Computed values

According to DFT (r2SCAN), Ba2Pd2Zn3 [C2/m, No. 12] has an intraband plasma frequency of 3.63 eV, a Fermi-surface rms average of vF of 5.17 ×10⁵ m/s, a ρλ of 20.6 ×10⁻¹⁶ Ω m², a ħω_p,min of 3.05 eV, a maximum plasma frequency of 4.22 eV and a ρλ along the most favorable axis of 16.7 ×10⁻¹⁶ Ω m². According to r2SCAN+rVV10, Y5HfSb6 [C2/m] has an intraband plasma frequency of 3.05 eV, a Fermi-surface rms average of vF of 6.94 ×10⁵ m/s, a ρλ of 37.2 ×10⁻¹⁶ Ω m², a ħω_p,min of 2.98 eV, a maximum plasma frequency of 3.17 eV and a ρλ along the most favorable axis of 34.4 ×10⁻¹⁶ Ω m².